trigonal W₂Se₃Te (P3m1), bismuth-on-tellurium substitution (Bi_Te), site fraction 1/4
functional: PBE+D3(BJ)
remark: doubtful: the moment doesn't fit the electron count, so bands are partly filled on this k-mesh
net spin magnetic moment per cell: 0.698 Bohr magnetons
highest spin moment of any atom: 0.088 Bohr magnetons

orthorhombic CdMgS₂O₈ (Amm2), nitrogen-on-oxygen substitution (N_O) (site 2 of 4), 6.25% N doping
functional: DFT (PBEsol)
net spin magnetic moment per cell: 1 Bohr magnetons
highest spin moment of any atom: 0.496 Bohr magnetons

monoclinic Si₂GeN₄ (P2₁/m), oxygen-on-nitrogen substitution (O_N) (site 2 of 4), site fraction 1/16
functional: DFT (r2SCAN)
net spin magnetic moment per cell: 1 Bohr magnetons
highest spin moment of any atom: 0.344 Bohr magnetons

HfZrTi2O8 (P2), Nb substituting for Ti (site 2 of 2), 1 in 4
functional: DFT (PBEsol)
net spin magnetic moment per cell: 0.968 Bohr magnetons
highest spin moment of any atom: 0.260 Bohr magnetons